First-principles data

compound, space group, case, theory, theoretical E_gap [eV]
GaSc₃, "P6₃/mmc, no. 194", "(0001)-oriented surface, 9.8 Å film", r2SCAN+SOC, 0.00
PtTi₂SiGe, "Pmc2₁, no. 26", -, PBEsol+DMFT, 0.00
ordered Sr₀.₅Ca₀.₅AuZn, "P-3m1, no. 164", -, hybrid DFT (HSE06), 0.00
NbAgRb₂S₄, "Fddd, no. 70", "(010)-oriented surface, 6.8 Å film", HISS+SOC, 3.41
Al₂Ga₈N₄As₃P₃, "Pm, no. 6", -, hybrid DFT (HSE06), 0.00
ZnNiCoGe, "F-43m, no. 216", "(110)-oriented surface, 8.1 Å film", HSE12s, 0.00
Pb₄MgSe₅, "C2/m, no. 12", "(100)-oriented surface, 18.3 Å film", HISS+SOC, 0.95
NiCo₂Ir, -, "(11-20)-oriented film, about 8 Å thick, with Ru for the outermost Co", DFT (r2SCAN), 0.00